| Crystal | Space group | System | Method | Remark | Energy of formation [eV] |
|---|---|---|---|---|---|
| PtPd14Bi | Amm2, #38 | V_Pd^× (site 5 of 7), supercell size: 32 atoms, reference: pure elements | HSE06 | doubtful: it includes the strain energy of another functional's geometry | 1.35 |